LAK on r2SCAN geometries predicts that an O atom (bonded to 1 In, 1 Ga and 1 Zn at 1.83 to 2.08 Å) in reduced-density amorphous InGaZnO4 (ρ = 4.75 g cm⁻³) (defect-free, quenched sample 1) (remark: such values missed their lab check; a learned potential made the glass) has a quadrupole coupling C_Q of ¹⁷O of 4.11 MHz.